[optB88-vdW//r²SCAN+rVV10] clean (110) surface of tungsten, reaction Mo(NtBu)2(NMe2)2 → Mo(NtBu)(NMe2)2* + NtBu* (Mo(NtBu)2(NMe2)2 = bis(tert-butylimido)bis(dimethylamido)molybdenum) at a full inhibitor layer of aniline (bound by aniline → C6H6N* + ½ H2; 2.0 per nm²), cell footprint 1.48 nm² (remark: not checked against measurements): ΔE_rxn (separated reactants → adsorbed products) = -1.17 eV
[ωB97M-V/SMD//B3LYP-D4] Zr–O bond cleavage in Zr(OH)3-OZr(OH)3 (a cluster model of ZrO2) by NH3 in aqueous solution, pathway with the entering group first bound to the metal, at 1 M etchant with 3 more explicit waters (remark: this method missed its lab check; the metal has fewer neighbors than in many solids, so may react far more easily than its film; the metal may hold too few waters; ωB97M-V's barriers on metals are below measured ones; forms with a further bridge, which can be much lower, were left out): gas-phase electronic contribution to ΔG‡ at 25 °C = 85.7 kJ/mol, contribution of implicit solvation to the free energy of activation at 25 °C = -33.1 kJ/mol, ZPE contribution to ΔG‡ at 25 °C = 5.6 kJ/mol, ΔH‡_thermal (25 °C, excl. ZPE) = -5.6 kJ/mol, entropic contribution (−TΔS‡) to the Gibbs free energy of activation at 25 °C = 13.4 kJ/mol
[PBEsol on r²SCAN geometries] AlN (space group P6_3mc), substitutional Mg on the Al site at the (11-20) prismatic stacking fault, 1/2[1-101] translation, in the -1 charge state (remark: not checked against measurements): segregation energy at the site closest to the fault plane (negative = bound) = -0.237 eV
[r²SCAN + T-matrix and Boltzmann transport] ZnInGaO4 (space group R3m), Zr on Zn's site, ordered model, charge +2, no free-carrier scattering, 1e20 defects/cm³ (remark: this method missed its lab check on dopants that give free carriers; the defect's scattering is probably a little low; the real, disordered material conducts heat much less well): average rate of phonon scattering by defects at 0.5 THz from bond-stiffness changes alone = 0.014 ns⁻¹, average rate of phonon scattering by defects at 1 THz from bond-stiffness changes alone = 0.19 ns⁻¹, average rate of phonon scattering by defects at 1.5 THz from bond-stiffness changes alone = 1.1 ns⁻¹, average rate of phonon scattering by defects at 2 THz from bond-stiffness changes alone = 6.1 ns⁻¹, average rate of phonon scattering by defects at 3 THz from bond-stiffness changes alone = 40 ns⁻¹, average rate of phonon scattering by defects at 4 THz from bond-stiffness changes alone = 30 ns⁻¹
[r²SCAN ΔSCF on r²SCAN+rVV10 geometries] pristine copper (111) substrate, C atom (bonded to H and 2 C) of intact adsorbed acetylacetone (enol), adsorbate coverage of 1.14 per nm² (remark: not checked against measurements): core-level C 1s binding-energy shift (relative to C bonded to H and 2 C in gaseous Hacac, after adding the adsorbate-free surface's work function) = -0.90 eV, initial-state part of the C 1s shift (relative to C bonded to H and 2 C in gaseous Hacac, after adding the adsorbate-free surface's work function) = 1.34 eV, final-state (screening) part of the C 1s shift (relative to C bonded to H and 2 C in gaseous Hacac, after adding the adsorbate-free surface's work function) = -2.24 eV
[optB88-vdW//rev-vdW-DF2] CH3C(C)OH_ads on rhodium (211) (remark: the same calculation in rev-vdW-DF2 missed its lab check): formation energy w.r.t. CH4(g) + H2O(g) + H2(g) = 2.43 eV
[r²SCAN] interstitial hydrogen near the interface between GeO2 and Ge(001), 1.7 Å into the amorphous GeO2 from interface 1, bonded to 1 O at charge +1, bonded to 1 H at charge -1, Fermi level at the VBM of Ge, against H2 molecules (remark: one site in one model; the H stays a proton, with its electrons on the stack's own atoms; not checked against measurements): formation energy (q = 0) = 0.63 eV
[r²SCAN+rVV10] a-SiO2, reaction Si-O + H2O → Si-OH + H-O of one molecule with one Si-O bond, product state for one 1.61 Å Si–O bond chosen for a low-energy transition state, attacked Si bonded to 4 O, leaving O bonded to 2 Si with a bond angle of 132° (remark: a learned potential made the glass): net atomic charge on the attacked Si (Bader) = 3.24 e, q_Bader(leaving O) = -1.50 e, Bader charge of the molecule-derived O = -1.46 e, QTAIM charge of the transferred H atom = 0.68 e
[r²SCAN+SOC] half-Heusler MgCuSn (remark: not checked against measurements): ρ₀λ product (constant mean free path approximation) = 10.9 ×10⁻¹⁶ Ω m²
[r²SCAN] interstitial hydrogen in amorphous indium gallium zinc oxide (In:Ga:Zn = 1:1:2), EF = E_CBM, μ = ½E(H2) (remark: a learned potential made the glass; not checked against measurements): SD over samples of the formation energy at the ground-state site, q = +1 = 0.14 eV, s.d. across samples of the lowest-energy-site defect formation energy (charge state -1, hydride-only data for charge state -1) = 0.19 eV
[BEEF-vdW on rescaled rev-vdW-DF2 geometries] substitutional Cu at the Si site 0.4 Å below the Sc-terminated ScSi(010) surface, axes c < a < b (remark: the same calculation in rev-vdW-DF2 missed its lab check on pure metals; reference state: run without spin, though it may be magnetic): ΔE_seg (this site minus the equivalent site at 5.4 Å depth) = -0.22 eV
[HSE06 on r²SCAN geometries] a-InGaZnO (In:Ga:Zn = 2:1:2), Zn atom (bonded to 4 O; 2.79 Å from the defect) at interstitial H (charge -1; as a hydroxyl; nearest metals In at 2.6 Å, In at 2.6 Å, Zn at 2.7 Å, Zn at 2.8 Å and Zn at 3.0 Å) (remark: such values missed their lab check; a learned potential made the glass; it may ionize in a larger cell; metals trap two of the electrons, and in HSE06 such forms are almost never as stable as charge +1; includes a lasting rearrangement of the glass): nuclear quadrupole coupling constant C_Q of ⁶⁷Zn = 41.7 MHz
[rev-vdW-DF2] C-precovered Ru(0001) (3.9 C per nm²) with adsorbed RuO, 1.02 nm² of surface per periodic cell (remark: the search may have missed a lower arrangement of the layer): Bader charge on the adsorbate (net) = 0.21 e, ΔWF on adsorption = 0.36 eV, top harmonic vibrational frequency of the adsorbed species = 929 cm-1
[r²SCAN] ordered Hf0.5Zr0.5O2 (space group Pc), oxygen interstitial (O_{i}), ferroelectric orthorhombic phase with alternating (001) planes of Hf and Zr, q = 0, at the O site neighboring 2 Zr at 2.04–2.16 Å and 1 Hf at 2.13 Å: O Bader charge (one atom, 0.0 Å from the defect center) = -0.70 e, O Bader charge (one atom, 1.5 Å from the defect center) = -0.71 e, Hf Bader charge (one atom, 2.1 Å from the defect center) = 2.64 e, Zr Bader charge (one atom, 2.2 Å from the defect center) = 2.66 e, 3-atom average of the O net atomic charge (Bader) at 2.5 Å from the defect center = -1.31 e, 2-atom average of the O net atomic charge (Bader) at 2.7 Å from the defect center = -1.33 e
[ωB97M-V//r²SCAN+rVV10] bare amorphous HfO2, reaction Hf* + 2 Ga(CH3)3(g) → [2 Ga in Hf's place, with 2 CH3 adsorbed]* + Hf(CH3)4(g) at a top Hf atom (originally bonded to 5 O), 1.19 nm² cell (remark: not checked against measurements; one patch of a glass that a learned potential made; the new atom lies far from the old one's site): energy change of the conversion reaction = 1.86 eV
[LAK on r²SCAN geometries] a-InGaZnO (In:Ga:Zn = 3:2:1), O atom (bonded to 3 In at 2.10 to 2.15 Å), pristine, quenched model 2 (remark: such values missed their lab check; a learned potential made the glass): ¹⁷O QCC (C_Q) = 4.16 MHz